Formula  System  Theory  Remark  Nuclear quadrupole coupling constant C_Q of ¹⁷O [MHz]  EFG asymmetry parameter η
amorphous InGaZnO$_4$  O atom (bonded to 2 In, 1 Ga and 2 Zn; 3.01 Å from the defect) at an O vacancy (charge 0; the missing O was bonded to 1 In, 1 Ga and 2 Zn; nearest metals In at 1.7 Å, Zn at 1.9 Å, Zn at 2.1 Å, Ga at 2.6 Å and In at 3.3 Å)  r2SCAN  such values missed their lab check; a learned potential made the glass  1.29  0.55